Simulation summary

compound; space group; method; result
RhRu3Zr4; #47; DFT (r2SCAN); "real part ε1 of the complex permittivity for 633 nm light 1.4; imaginary dielectric function ε2(633 nm) 18"
InYZn; #186; DFT (r2SCAN); "shortest Zn–In bond length 2.74 angstrom; shortest Y–Zn bond length 3.02 angstrom"